r2SCAN+rVV10 run on Ba3Ge2Bi3 (C2/m) finished: number of 5p electrons per barium atom in filled states = 6.0, Ba 5p-band center vs. E_F (occupied states) = -13.87 eV, number of 4s electrons per germanium atom in filled states = 1.6, Ge 4s-band center vs. E_F (occupied states) = -8.09 eV, number of 4p electrons per germanium atom in filled states = 3.1, number of 6s electrons per bismuth atom in filled states = 1.8
r²SCAN run on Cu6TiVSe8 (P-4m2) finished: minimum vanadium–selenium bond distance d_min = 2.34 angstrom, minimum copper–selenium bond distance d_min = 2.40 angstrom, minimum titanium–selenium bond distance d_min = 2.41 angstrom
r²SCAN run on MgMnCr2Se6 (R3) finished: heat of formation = -0.84 eV atom⁻¹
r2SCAN+rVV10 run on LiMgPSe4 (I-4) finished: heat of formation = -0.77 eV atom⁻¹
r²SCAN run on Fr3Lu(PO4)2 (P-3m1) finished: E_hull = 0.0 meV atom⁻¹, calculated density = 6.80 g/cc, formation energy with SOC = -2.715 eV atom⁻¹
r²SCAN run on AcNbO4 (I41/a) finished: number of 2p electrons per oxygen atom in filled states = 4.8, occupied O 2p band center relative to the valence band maximum = -1.68 eV
r2SCAN shifted to the HSE06 gap run on NaCr2PaO8 (I-4m2) finished: long-wavelength limit of the optical refractive index n_∞ = 2.22, ion-clamped dielectric constant = 4.93, optical constant n at 589 nm = 2.39, static electronic birefringence = 0.041, optical birefringence at 589 nm = 0.002, energy at which direct absorption first reaches 1 per micrometre = 2.53 eV
r2SCAN+rVV10 run on C9H13AgBr2N4S (P-1) finished: average Ag Bader charge = 0.44 e, average C Bader charge = 0.52 e, average N Bader charge = -1.33 e, average H Bader charge = 0.12 e, average S Bader charge = -0.06 e, average Br Bader charge = -0.65 e
r²SCAN run on SrIrPdIn2 (P4/nmm) finished: total DOS at the Fermi energy calculated with SOC = 0.51 per eV per atom
r²SCAN run on Li2PtF6 (P42/mnm) finished: Pugh ratio (K/G) = 2.10, compressional wave velocity = 4.11 km s⁻¹, transverse speed of sound = 2.22 km s⁻¹, mean sound velocity v_m = 2.48 km s⁻¹, T_Debye = 333 K, minimum lattice thermal conductivity κ_min = 0.97 W/mK
r²SCAN run on alpha-LiAlO2 (R-3m) finished: Pugh ratio (K/G) = 1.35, compressional wave velocity = 9.52 km s⁻¹, transverse speed of sound = 5.80 km s⁻¹, mean sound velocity v_m = 6.41 km s⁻¹, T_Debye = 954 K, minimum lattice thermal conductivity κ_min = 2.9 W/mK [experimental value: LiAlO2 (phase not stated): Debye temperature = 676 K (calorimetric, low-temperature heat capacity)]
r²SCAN run on SrCuZnF6 (C2) finished: elastic shear modulus = 25.1 GPa, elastic modulus = 65.7 GPa, ν = 0.31, calculated density = 4.46 g/cc, K = 54.7 GPa, A^U = 0.91
r²SCAN run on CoNiAl2 (P4/mmm) finished: minimum cobalt–aluminum bond distance d_min = 2.47 angstrom, minimum nickel–aluminum bond distance d_min = 2.47 angstrom
r²SCAN run on Cu14AgGa (Amm2) finished: number of 4p electrons per gallium atom in filled states = 2.9, Ga 4p-band center vs. E_F (occupied states) = -4.21 eV
r2SCAN+rVV10 run on NaAg2ICl8 (P2/m) finished: E_hull = 37 meV atom⁻¹, cohesive energy = 2.35 eV atom⁻¹, calculated density = 3.33 g/cc, formation energy with SOC = -0.728 eV atom⁻¹
r²SCAN run on AgAu2Sn3 (Pnma) finished: total DOS at the Fermi energy calculated with SOC = 0.34 per eV per atom
r²SCAN run on HfTiSi2 (P21/m) finished: interband part of Im ε(ω) at a photon energy of 3 eV = 14, interband part of Im ε(ω) at a photon energy of 5 eV = 13
r²SCAN run on AgAu4Zn2Al (R-3m) (remark: metallic, and in good metals electrons carry most of the heat) finished: Pugh ratio (K/G) = 7.14, compressional wave velocity = 3.35 km s⁻¹, transverse speed of sound = 1.15 km s⁻¹, mean sound velocity v_m = 1.31 km s⁻¹, T_Debye = 154 K, minimum lattice thermal conductivity κ_min = 0.49 W/mK
r²SCAN run on ScTi4S8 (R-3m) finished: ħω_p = 3.11 eV, square root of the mean-square Fermi velocity = 3.94 ×10⁵ m/s, figure of merit ρ_0λ = 21.2 ×10⁻¹⁶ Ω m², ω_p,min = 1.81 eV, max. plasma freq. = 3.59 eV, ρ × λ (best axis) = 15.9 ×10⁻¹⁶ Ω m²
r²SCAN run on Ba4Mg3H14 (P-62m) finished: mean Bader atomic volume of barium = 26.7 Å³, mean Bader atomic volume of magnesium = 6.4 Å³, mean Bader atomic volume of hydrogen = 13.5 Å³
r²SCAN run on LiPO3 (P21/c) finished: DOS effective mass m_d* of the conduction band = 0.60 m_0, effective density of states for electrons at T = 300 K = 1.2e+19 per cm³, ΔE to next CB = 0.32 eV, hole eff. mass = 6.9 m_0, m*_DOS,h = 8.2 m_0, valence-band effective DOS at 300 K = 5.9e+20 per cm³
r²SCAN run on AmZn5 (P6/mmm) finished: cell volume per atom = 17.3 Å³ per atom
r²SCAN run on CuGa4 (Cmcm) finished: elastic stiffness constant C11 = 133 GPa, elastic stiffness constant C12 = 57.9 GPa, elastic stiffness constant C13 = 48.5 GPa, elastic stiffness constant C22 = 81.2 GPa, elastic stiffness constant C23 = 73.9 GPa, elastic stiffness constant C33 = 113 GPa
r²SCAN run on Eu2Os3B5 (C2) finished: number of 2p electrons per boron atom in filled states = 2.4, B 2p-band center vs. E_F (occupied states) = -4.52 eV